Simulation summary

a free-standing (11-20) film of 8 cation layers cut from hexagonal (P-3m1) La2O3, indexed on a 3.9 × 3.9 × 6.1 Å cell, with 2 HF taken up on each face per 41 Å² cell
functional: r2SCAN+rVV10
remark: not checked against measurements
layer-averaged cation Bader charge (cation layer 1 from the surface, mean of top and bottom): 2.19 e
layer-averaged cation Bader charge (cation layer 2 from the surface, mean of top and bottom): 2.12 e
layer-averaged cation Bader charge (cation layer 3 from the surface, mean of top and bottom): 2.09 e
layer-averaged cation Bader charge (cation layer 4 from the surface, mean of top and bottom): 2.08 e

a free-standing (010) film of 6 cation layers cut from non-polar orthorhombic (Pbcn) HfO2, indexed on a 4.9 × 5.7 × 5.2 Å cell, with 2 H2O taken up on each face per 25 Å² cell
functional: r2SCAN+rVV10
remark: not checked against measurements; it may have no barrier to the lower form; sensitive to the arrangement of H; only metastable
average Bader charge per cation in cation layer 1 from the higher-E$_{vac}$ surface: 2.67 e
average Bader charge per cation in cation layer 2 from the higher-E$_{vac}$ surface: 2.66 e
average Bader charge per cation in cation layer 3 from the higher-E$_{vac}$ surface: 2.66 e
average Bader charge per cation in cation layer 4 from the higher-E$_{vac}$ surface: 2.66 e
average Bader charge per cation in cation layer 5 from the higher-E$_{vac}$ surface: 2.66 e
average Bader charge per cation in cation layer 6 from the higher-E$_{vac}$ surface: 2.67 e